First-principles data

formula & case & method & remark & a-axis lattice constant [Å] & b [Å] & lattice constant c [Å] & volume per formula unit [Å^3] & ⟨B–X–B⟩ angle (B = octahedral cation, X = bridging anion) [degrees] & largest departure of a unit-cell angle from 90° [degrees] \\
\hline
perovskite SrZrO3 with 1 Al substituting for Zr and 1 H interstitial per 8 formula units & lowest-energy configuration found, zero stress, space group P1, pseudocubic axes with a ≤ b ≤ c & r2SCAN+rVV10 & not checked against measurements & 4.034 & 4.072 & 4.097 & 67.29 & 159.5 & 0.1 \\